First-principles data

Q: What does HSE06 give for PbThMo10Re2Se6S10 (P-1) (temperature: 300)?
A: The c-axis lattice thermal conductivity at 300 K from the Boltzmann transport equation with HSE06 is 0.65 W m-1 K-1.